DFT results

[r²SCAN] amorphous InGaZnO4, O atom (bonded to 1 In, 1 Ga and 1 Zn; 3.75 Å from the defect) at interstitial H (charge +1; as a hydroxyl; nearest metals Ga at 2.5 Å, Zn at 2.5 Å, Zn at 2.5 Å, Zn at 2.6 Å and Ga at 3.0 Å) (remark: not checked against measurements; a learned potential made the glass; without the cell's charged background, about 0.2 eV higher per unit of positive charge; with the core hole its sign may differ): initial-state O 1s binding-energy shift (relative to its element's mean in the defect-free film) = -0.54 eV, initial-state O 1s binding-energy shift (relative to the same atom without the defect) = 0.07 eV